First-principles data

| Formula | Case | Theory | Remark | C_Q (e²qQ/h) of ⁷¹Ga [MHz] |
|---|---|---|---|---|
| amorphous In-Ga oxide (In:Ga = 1:5) | Ga atom (bonded to 4 O at 1.82 to 1.86 Å), defect-free, quenched sample 3 | LAK on r2SCAN geometries | such values missed their lab check; a learned potential made the glass | -14.7 |